{"formula": "cubic Al", "sg": "Fm-3m", "case": "decohesion at a (111) layer of vanadium atoms substituting for aluminum, V areal density 3.63 nm⁻², i.e. 1 per 4 in-plane primitive cells, uncharged cell, interlayer spacing 2.30 Å at the cut", "xc": "r²SCAN", "remark": "this method missed its lab check", "segregation energy per V atom from the bulk to the relaxed fracture surface (negative for an embrittler) [eV]": 0.35, "change in relaxed work of separation ΔW_sep/W_sep,0 relative to the pure crystal [%]": 10.8}